Calculated properties

scandium gallium nitride ScGa<sub>2</sub>N<sub>3</sub> in P3m1, neutral Ga monovacancy (site 2 of 4), 48-atom cell, from the pure elements
functional: DFT (LDA)
formation energy E<sub>f</sub>: 7.66 eV

Br1 P1 V1 in P6<sub>3</sub>mc, two-dimensional crystal, 3 layers
functional: DFT (LDA)
calculated band gap: 0.00 eV

Ge
functional: DFT-PBEsol
a: 5.671 angstrom
calculated density: 5.289 g/cc
mean nearest-neighbour distance: 2.456 angstrom
smallest separation between two non-hydrogen atoms: 2.456 angstrom
measured: a = 5.65 Å (single crystal, 300 K), density 5.32 g/cm³ (diamond, 298 K)

Cd8 Se7 Te1 in P1, neutral Cd monovacancy (site 7 of 8), 32-atom cell
functional: DFT-PBEsol
remark: doubtful
total magnetic moment per cell: 0.489 μ_B
maximum spin magnetic moment on a single atom: 0.099 μ_B